When a F atom occupying an O lattice site next to a H interstitial (F_O–H_i) in baddeleyite-type hafnium(IV) oxide (defect charge 0, O site with CN = 3, host d(O–Hf) = 2.04–2.14 Å) is calculated with DFT (r2SCAN) (remark: such values missed their lab check, which had only other elements; the frozen core may make Hf's shifts 10 to 20% too large), the Hf 4f initial-state CLS (binding-energy scale, perfect-crystal reference) of one atom at a distance of 1.8 Å from the defect centre is 0.14 eV, the Hf 4f initial-state CLS (binding-energy scale, perfect-crystal reference) of one atom at a distance of 2.5 Å from the defect centre is 0.32 eV, the Hf 4f initial-state CLS (binding-energy scale, perfect-crystal reference) of one atom at a distance of 2.6 Å from the defect centre is 0.30 eV, the Hf 4f initial-state CLS (binding-energy scale, perfect-crystal reference) of one atom at a distance of 3.0 Å from the defect centre is -0.11 eV, the Hf 4f initial-state CLS (binding-energy scale, perfect-crystal reference) of one atom at a distance of 3.1 Å from the defect centre is 0.04 eV and the Hf 4f initial-state CLS (binding-energy scale, perfect-crystal reference) of one atom at a distance of 4.7 Å from the defect centre is -0.24 eV.